Calculations on monoclinic Hf0.5Zr0.5O2, space group P21/c, doped with magnesium (3.12% of cation sites) and containing 1.56% compensating oxygen vacancies (clamped to the polar phase's (001) plane at -1% biaxial strain, in its own lowest orientation, one quasi-random Zr16Hf15MgO63 cell) with r²SCAN+rVV10 (remark: not checked against measurements) yield a smallest of the three pseudocubic lattice parameters of 4.988 Å, a length of the middle pseudocubic axis of 5.189 Å and a max(a_pc, b_pc, c_pc) of 5.308 Å.